Simulation summary

1. Ga vacancy decorated with 2 H near the a-SiO2/a-InGaZnO4 heterointerface, 2.6 Å into the amorphous InGaZnO4 from interface 1: HSE (remark: one site in one model) net spin polarization N↑ − N↓ in charge state +3 0.00 Bohr magnetons
2. an adatom of Ti on free-standing monolayer GaSe: HSE (remark: the same atoms are lower as another defect; such sites, shapes and spins missed their lab check) net spin polarization N_↑ − N_↓ in the +2 charge state 2 Bohr magnetons, d_NN(Ti–Se), q = +2 2.59 Å, elevation of the titanium atom above the sheet's outer plane of atoms with charge +2 1.40 Å, Bader partial charge on the Ti atom, cell charge +2 1.36 e, net spin polarization N_↑ − N_↓ in the +1 charge state 3 Bohr magnetons, d_NN(Ti–Se), q = +1 2.65 Å
3. Nb on Hf's site in free-standing monolayer 1T-HfSe2: HSE (remark: such sites, shapes and spins missed their lab check) net spin polarization N_↑ − N_↓ in the -1 charge state 2 Bohr magnetons, d_NN(Nb–Se), q = -1 2.67 Å, Bader partial charge on the Nb atom, cell charge -1 1.55 e, net spin polarization N_↑ − N_↓ in the -2 charge state 3 Bohr magnetons, d_NN(Nb–Se), q = -2 2.71 Å, Bader partial charge on the Nb atom, cell charge -2 1.40 e
4. hydrogen adatom defect on an unsupported buckled honeycomb arsenic monolayer: HSE (remark: such sites, shapes and spins missed their lab check) net spin polarization N_↑ − N_↓ in the +1 charge state 0.0 Bohr magnetons, d_NN(H–As), q = +1 1.51 Å, elevation of the hydrogen atom above the sheet's outer plane of atoms with charge +1 0.96 Å, Bader partial charge on the H atom, cell charge +1 -0.17 e, net spin polarization N_↑ − N_↓ in the 0 charge state 1 Bohr magnetons, d_NN(H–As), q = 0 1.54 Å
5. O vacancy with 2 added H atoms near the amorphous Al2O3/amorphous InGaZnO4 interface, 2.0 Å into the amorphous Al2O3 from interface 1: HSE (remark: one site in one model) net spin polarization N↑ − N↓ in charge state +2 0.00 Bohr magnetons
6. Se_S substitutional impurity in unsupported Janus monolayer MoSSe with 2H structure: HSE (remark: such sites, shapes and spins missed their lab check) net spin polarization N_↑ − N_↓ in the 0 charge state 0.0 Bohr magnetons
7. an O vacancy near the interface of amorphous Al2O3 on amorphous SiO2, 3.1 Å into the amorphous SiO2 from interface 1, at a site bonded to 2 Si: HSE (remark: one site in one model) net spin polarization N↑ − N↓ in charge state +2 0.00 Bohr magnetons, minimum Si–Si distance across the vacancy (q = +2) 4.78 Å
8. interstitial O near the a-HfO2/a-InGaZnO4 interface, 1.8 Å into the amorphous HfO2 from interface 1, bonded to 3 Hf at charge +2, bonded to 1 Ga + 2 Hf + 1 In at charge -2: HSE (remark: one site in one model; the defect moves or rebonds away from this site) net spin polarization N↑ − N↓ in charge state +1 1 Bohr magnetons, minimum bond length at the O atom (O–Hf bond), charge state +1 2.034 Å, partial charge of the oxygen atom from intrinsic atomic orbitals, charge state +1 -0.78 e, largest Hirshfeld-projected spin on any one atom, an O atom, charge state +1 0.82 Bohr magnetons
9. Cl_S adjacent to V_S in the same S plane, free-standing 2H-WS2 single layer: HSE (remark: such sites, shapes and spins missed their lab check) net spin polarization N_↑ − N_↓ in the +1 charge state 0.0 Bohr magnetons, d_NN(Cl–W), q = +1 2.44 Å, Bader partial charge on the Cl atom, cell charge +1 -0.54 e, net spin polarization N_↑ − N_↓ in the 0 charge state 1 Bohr magnetons, d_NN(Cl–W), q = 0 2.48 Å, Bader partial charge on the Cl atom, cell charge 0 -0.56 e
10. an N vacancy near the interface of Si3N4 on the polar faces of Al0.25Ga0.75N, 4.0 Å into the amorphous Si3N4 from interface 2, the N face, (000-1), of Al0.25Ga0.75N against Si3N4, at a site bonded to 3 Si: HSE (remark: one site in one model) net spin polarization N↑ − N↓ in charge state +3 0.00 Bohr magnetons, minimum Si–Si distance across the vacancy (q = +3) 2.96 Å
11. regular C-C bond with added H near the interface of SiO2 on the polar faces of 4H-SiC (model 4), 1.1 Å into the 4H-SiC from interface 1, the Si face, (0001), of 4H-SiC against SiO2: HSE (remark: one site in one model; the passivant doesn't stay bonded at the defect; the defect moves or rebonds away from this site) net spin polarization N↑ − N↓ in charge state 0 1 Bohr magnetons, minimum bond length at the H atom (H–C bond), charge state 0 1.106 Å, partial charge of the hydrogen atom from intrinsic atomic orbitals, charge state 0 0.20 e, largest Hirshfeld-projected spin on any one atom, an C atom, charge state 0 0.48 Bohr magnetons
12. single Cl atom on freestanding graphene with one N-substituted nanopore (six-carbon ring removed, all 6 rim C atoms replaced), where it lands: HSE06-D3(BJ) on r2SCAN+rVV10 geometries net magnetic moment 1 Bohr magnetons
13. defect complex of an oxygen vacancy and an added nitrogen atom near the a-HfO2/a-InGaZn4O7 heterointerface, 1.0 Å into the amorphous HfO2 from interface 1: HSE (remark: one site in one model) net spin polarization N↑ − N↓ in charge state +3 2 Bohr magnetons, minimum bond length at the N atom (N–O bond), charge state +3 1.221 Å, partial charge of the nitrogen atom from intrinsic atomic orbitals, charge state +3 -0.15 e, largest Hirshfeld-projected spin on any one atom, an N atom, charge state +3 1.00 Bohr magnetons
14. near-interface O vacancy in Al2O3/GaN(0001), 1.7 Å into the amorphous Al2O3 from interface 2, the N face, (000-1), of GaN against Al2O3, at a site bonded to 3 Al: HSE (remark: one site in one model) net spin polarization N↑ − N↓ in charge state +1 1 Bohr magnetons, minimum Al–Al distance across the vacancy (q = +1) 3.44 Å, largest Hirshfeld-projected spin on any one atom, an Al atom, charge state +1 0.28 Bohr magnetons
15. an N dangling bond (backed by three Ga) near the interface of Al2SiO5 on GaN(0001), 1.2 Å into the GaN from interface 2, the N face, (000-1), of GaN against Al2SiO5: HSE (remark: one site in one model) net spin polarization N↑ − N↓ in charge state -1 0.00 Bohr magnetons, minimum bond length at the N atom (N–Ga bond), charge state -1 1.84 Å, partial charge of the nitrogen atom from intrinsic atomic orbitals, charge state -1 -0.91 e
16. Mg_In-H complex near the amorphous Al2O3/bixbyite In2O3(001) interface, 3.8 Å into the bixbyite In2O3 from interface 1: HSE (remark: one site in one model) net spin polarization N↑ − N↓ in charge state 0 0.00 Bohr magnetons
17. an adatom of Hf on free-standing monolayer 2H-WSe2: HSE (remark: the same atoms are lower as another defect; such sites, shapes and spins missed their lab check) net spin polarization N_↑ − N_↓ in the +2 charge state 2 Bohr magnetons, d_NN(Hf–Se), q = +2 2.57 Å, elevation of the hafnium atom above the sheet's outer plane of atoms with charge +2 1.65 Å, Bader partial charge on the Hf atom, cell charge +2 1.41 e, net spin polarization N_↑ − N_↓ in the +1 charge state 3 Bohr magnetons, d_NN(Hf–Se), q = +1 2.65 Å
18. V_Si defect in the near-interface region of SiO2-on-Si0.75Ge0.25(001) with Si0.75Ge0.25 pseudomorphically strained to Si, 8.9 Å into the Si0.75Ge0.25 from interface 2, at a site bonded to 1 Ge + 3 Si: HSE (remark: one site in one model) net spin polarization N↑ − N↓ in charge state +1 1 Bohr magnetons, shortest Si-Ge internuclear distance across the vacancy with the defect in charge state +1 3.13 Å, largest Hirshfeld-projected spin on any one atom, an Si atom, charge state +1 0.43 Bohr magnetons
19. Ar/V_C-graphene (one Ar atom, single vacancy, free-standing sheet), at the transition state for passing through: RPBE-D3(0) on r2SCAN+rVV10 geometries net magnetic moment 0.00 Bohr magnetons, size of the largest atomic moment that opposes the main one (in its PAW sphere) 0.20 μB, size of the largest atomic moment (in its PAW sphere) 0.37 μB
20. one NO molecule on free-standing pristine hexagonal bilayer SiO2, in its physisorption well on the way out: rev-vdW-DF2 on r2SCAN+rVV10 geometries net magnetic moment 1 Bohr magnetons
21. phosphorus atom replacing tellurium in a free-standing GaTe monolayer: HSE (remark: such sites, shapes and spins missed their lab check) net spin polarization N_↑ − N_↓ in the -1 charge state 0.0 Bohr magnetons, d_NN(P–Ga), q = -1 2.36 Å, Bader partial charge on the P atom, cell charge -1 -0.84 e
22. aluminum atom replacing tellurium in a free-standing 2H-MoTe2 monolayer: HSE (remark: the spin is unsure; such sites, shapes and spins missed their lab check) net spin polarization N_↑ − N_↓ in the +1 charge state 2 Bohr magnetons
23. interstitial H near the a-HfO2/a-InGa3Zn2O8 interface, 0.6 Å into the amorphous InGa3Zn2O8 from interface 2, bonded to 1 O at charge +1, bonded to 1 Ga + 1 Hf at charge -1: HSE (remark: one site in one model) net spin polarization N↑ − N↓ in charge state -1 0.00 Bohr magnetons, minimum bond length at the H atom (H–Ga bond), charge state -1 1.606 Å, partial charge of the hydrogen atom from intrinsic atomic orbitals, charge state -1 -0.23 e
24. interstitial H near the a-Al2O3/a-InGa3Zn2O8 interface, 0.6 Å into the amorphous InGa3Zn2O8 from interface 1, bonded to 1 O at charge +1, bonded to 1 Zn at charge -1: HSE (remark: one site in one model; its depth differs with its charge) net spin polarization N↑ − N↓ in charge state +1 0.00 Bohr magnetons, minimum bond length at the H atom (H–O bond), charge state +1 0.978 Å, partial charge of the hydrogen atom from intrinsic atomic orbitals, charge state +1 0.38 e